bare NiSi(010), in the setting Pnma, whose b is the shortest axis, intact adsorbed Hf(NMe2)4, coverage 0.44 per nm² | r2SCAN on r2SCAN+rVV10 geometries (remark: the thin slab distorts; the surface is metastable, as it has a lower form; partly dissociated, with a bond stretched by over 18%) | work function with the adsorbate 3.81 eV